Simulation summary

amorphous mixed oxide of indium, gallium and zinc in the atomic proportions 1:4:1, H atom (neighbours Ga at 1.60 Å (which has 3 O), Ga at 2.07 Å (3 O); nearest O at 2.62 and 2.81 Å) at an O vacancy holding one H (charge 0; as H on metal; the missing O was bonded to 2 Ga and 1 Zn; nearest metals Ga at 1.8 Å, Ga at 1.9 Å, Zn at 2.1 Å, Zn at 3.5 Å and In at 3.7 Å) by DFT (r2SCAN) (remark: not checked against measurements; a learned potential made the glass; it may ionize in a larger cell; this form is never the stable one in HSE06) => isotropic ¹H hyperfine coupling -20.2 MHz, principal ¹H hyperfine value (smallest in size) 9.3 MHz, principal ¹H hyperfine value (middle in size) -34.9 MHz, principal ¹H hyperfine value (largest in size) -35.0 MHz